Q: What does DFT (r2SCAN) give for LaAu₉Zn₃ (C2/m)?
A: The mean interband ε″ (800–2500 nm) is 54.

Q: What does DFT (r2SCAN) give for Ni₆Ga₈Si (R3̄)?
A: The mean interband ε″ (800–2500 nm) is 16.

Q: What does DFT (r2SCAN) give for MnCoGa2 (P4/mmm)?
A: The mean interband ε″ (800–2500 nm) is 29.

Q: What does DFT (r2SCAN) give for W3Al (Cmmm)?
A: The mean interband ε″ (800–2500 nm) is 29.

Task: estimate the DFT (r2SCAN) result for Pt₃CuSn (C2/c).
Answer: mean interband ε″ (800–2500 nm) 32

Q: What does DFT (r2SCAN) give for PdSnSe₂ (Pmn2₁)?
A: The mean interband ε″ (800–2500 nm) is 22.

Task: estimate the DFT (r2SCAN) result for BaRhSn₂Ge (I4mm).
Answer: mean interband ε″ (800–2500 nm) 38

Q: What does DFT (r2SCAN) give for NbRh₂ (Pnma)?
A: The mean interband ε″ (800–2500 nm) is 55.

Task: estimate the DFT (r2SCAN) result for Ca₄Ga₃Sn (Pmm2).
Answer: mean interband ε″ (800–2500 nm) 17

Task: estimate the DFT (r2SCAN) result for Hf₃ZrN₂ (C2/m).
Answer: mean interband ε″ (800–2500 nm) 18

Q: What does DFT (r2SCAN) give for Hf₃Co₂In₃ (P6̄2m)?
A: The mean interband ε″ (800–2500 nm) is 30.

Q: What does DFT (r2SCAN) give for ScZr₂Zn₅ (I4/mmm)?
A: The mean interband ε″ (800–2500 nm) is 33.

Task: estimate the DFT (r2SCAN) result for Ta₂Nb₂Tc (I4/mmm).
Answer: mean interband ε″ (800–2500 nm) 35

Q: What does DFT (r2SCAN) give for Rh2MnSi (P4/mmm)?
A: The mean interband ε″ (800–2500 nm) is 31.

Q: What does DFT (r2SCAN) give for TaPdAu₄ (C2/m)?
A: The mean interband ε″ (800–2500 nm) is 29.

Task: estimate the DFT (r2SCAN) result for Pd4CuAl (Cmmm).
Answer: mean interband ε″ (800–2500 nm) 29

Task: estimate the DFT (r2SCAN) result for Sr₂Pd₅Cu₂Sb (P4/mbm).
Answer: mean interband ε″ (800–2500 nm) 24

Q: What does DFT (r2SCAN) give for Hf₄C₂PS (P6̄m2)?
A: The mean interband ε″ (800–2500 nm) is 18.

Task: estimate the DFT (r2SCAN) result for Ti3Nb3Al2 (Pmmm).
Answer: mean interband ε″ (800–2500 nm) 46

Task: estimate the DFT (r2SCAN) result for Y₃Sc₂Zn₃ (Immm).
Answer: mean interband ε″ (800–2500 nm) 25

Q: What does DFT (r2SCAN) give for ZrCu2Al2 (I4/mmm)?
A: The mean interband ε″ (800–2500 nm) is 28.

Q: What does DFT (r2SCAN) give for LaRuGa₄ (Pmma)?
A: The mean interband ε″ (800–2500 nm) is 24.

Q: What does DFT (r2SCAN) give for La₂Pd₂GeP (P6̄m2)?
A: The mean interband ε″ (800–2500 nm) is 22.

Task: estimate the DFT (r2SCAN) result for SmOs2 (P63/mmc).
Answer: mean interband ε″ (800–2500 nm) 51